{"formula": "tetragonal Al2CuAgTe4", "sg": "I-42m", "xc": "DFT-HSE06", "volume [Å³ per atom]": 29}
{"formula": "NaHgF3", "sg": "R3c", "case": "(11-20) surface, 5.9 Å film", "xc": "r²SCAN+D3(BJ)-ATM", "surface energy [J/m²]": 0.4}
{"formula": "ScIrBi", "sg": "F-43m", "case": "(110) surface, 6.8 Å film", "xc": "vdW-DF3-opt1", "work function [eV]": 4.2}
{"formula": "Ta6Te3S", "sg": "Amm2", "xc": "r²SCAN+D3(BJ)", "formation energy [eV per atom]": -0.4}
{"formula": "monoclinic Rh4CoFe3As8", "sg": "Cm", "xc": "DFT-HSE06", "remark": "doubtful: it includes the strain energy of another functional's geometry", "formation energy [eV per atom]": -0.2}
{"formula": "trigonal Zn2CaSrSi2", "sg": "P-3m1", "xc": "r²SCAN+SOC", "density of states within about 0.4 eV of the Fermi level [states/eV per atom]": 0.223}
{"formula": "VFeMnGeN", "sg": "Fmmm", "xc": "DFT-HSE06", "remark": "doubtful", "theoretical band gap [eV]": 0.0}
{"formula": "monoclinic ordered Cd0.375Hg0.625Te", "sg": "Cm", "xc": "DFT-PBEsol", "theoretical gap between filled and empty levels [eV]": 0.000}
{"formula": "orthorhombic Y2CaSe4 (110)", "sg": "Imma", "case": "11.6 Å thick film", "xc": "DFT-HSE06", "theoretical band gap [eV]": 2.5}
{"formula": "AlTa2C MAX phase", "sg": "P63/mmc", "case": "Mg dopant on an Al site, 1 in every 8 substituted", "xc": "DFT-HSE06", "density of states within about 0.4 eV of the Fermi level [states/eV per atom]": 0.255}
{"formula": "trigonal Ta4Ba5O15", "sg": "P-3m1", "case": "In dopant on a Ta site (3-fold site), 1 in every 4 substituted", "xc": "mBEEF", "theoretical widest gap near the Fermi level [eV]": 2.016, "theoretical gap between filled and empty levels [eV]": 0.118, "experiment": "undoped Ta4Ba5O15 (hexagonal layered perovskite, P-3m1): optical gap 3.97 eV (powder, 298 K, UV-vis diffuse reflectance)"}
{"formula": "rhombohedral ZnGaInO4", "sg": "R3m", "case": "Nb dopant on a Ga site, 1 in every 4 substituted", "xc": "DFT-PBEsol", "remark": "doubtful", "net spin moment of the cell [μB]": 0.306, "largest spin moment on one atom [μB]": 0.165}
{"formula": "half-Heusler MgLiN (110)", "case": "5.3 Å thick film", "xc": "r²SCAN+rVV10", "remark": "doubtful: it includes the strain energy of another functional's geometry", "surface energy [J/m²]": 1.7}
{"formula": "monoclinic Sn2TaS4Se2", "sg": "C2/m", "case": "neutral native Se interstitial, cell size N_atoms = 27", "xc": "vdW-DF", "density of states within about 0.4 eV of the Fermi level [states/eV per atom]": 0.264}
{"formula": "CdZn3Se2Te2", "sg": "P3m1", "case": "(11-20) surface, 6.3 Å film", "xc": "HISS", "electron affinity [eV]": 3.3}
{"formula": "orthorhombic ordered K0.5Na0.5C (010)", "sg": "Pnma", "case": "13.6 Å thick film", "xc": "DFT-HSE06", "ionization energy [eV]": 5.4}